Calculated properties

compound & space group & system & functional & remark & result \\
\hline
Ca$_2$IrPd$_3$Sn$_4$ & P-4m2, no. 115 & - & HSE06 & - & density of states within about 0.4 eV of the Fermi level 0.361 states/eV per atom \\
Br$_2$Cl$_4$CsRbRu & I-4m2, no. 119 & - & rMS-RPBEl & - & density of states within about 0.4 eV of the Fermi level 0.370 states/eV per atom; spin polarisation near the Fermi level -98.70 %; largest spin moment on one atom 1.497 μB \\
Bi$_7$P$_6$SbSe$_2$ & Cm, no. 8 & - & HSE06 & - & density of states within about 0.4 eV of the Fermi level 0.289 states/eV per atom; energy of mixing from Bi4P3Se and Sb4P3Se in the Pm structure 1.402 meV/atom \\
Al$_9$Mo$_2$Ni & P1, no. 1 & neutral Al vacancy ($\mathrm{V_{Al}}$) (site 5 of 5), supercell of 36 atoms & PBEsol & doubtful: the average over energy may be far from the value at the Fermi level itself, and can even change the other way & density of states within about 0.4 eV of the Fermi level 0.566 states/eV per atom \\